Crystal; System; Functional; Remark; Result
uncoated AlN(10-10) substrate; ordered monolayer of the carboxylic acid C19H38O2 (R-COOH → RCOO* + H*, R = octadecyl, H* on a surface anion), molecules packed at 2.59 per nm², 2 to a cell; rev-vdW-DF2; "this kind of calculation missed its lab check; such changes were mostly too negative"; vacuum level shift ΔE_vac on coating, excluding band bending -1.43 eV
bare Ir(111); ordered monolayer of the alkyne C20H38 (R-C≡CH → RCC* + ½ H2, R = octadecyl), 4.49 molecules per nm², 2 per cell; optB88-vdW on rev-vdW-DF2 geometries; "this kind of calculation missed its lab check; such changes were mostly too negative; noisy by about 0.05 eV"; ΔΦ -2.17 eV
uncoated RuO2(110) substrate; ordered monolayer of the phosphonic acid C18H39O3P (R-PO(OH)2 → RPO3H* + H*, R = octadecyl, H* on a surface anion), molecules packed at 3.4 per nm², 2 to a cell; optB88-vdW on rev-vdW-DF2 geometries; "this kind of calculation missed its lab check; r2SCAN+rVV10's magnetism here may be an artefact; such changes were mostly too negative; noisy by about 0.05 eV; a proton has passed between the heads, so the equation gives their average form; without spin, though the layer may be magnetic"; ΔΦ -0.53 eV
clean monoclinic ZrO2(-111); ordered monolayer of the phosphonic acid C12H11O3P (R-PO(OH)2 → RPO3H* + H*, R = biphenyl-4-yl, H* on a surface anion), molecules packed at 4.51 per nm², 2 to a cell; rev-vdW-DF2; "this kind of calculation missed its lab check; such changes were mostly too negative; a proton has passed between the heads, so the equation gives their average form"; vacuum level shift ΔE_vac on coating, excluding band bending -1.36 eV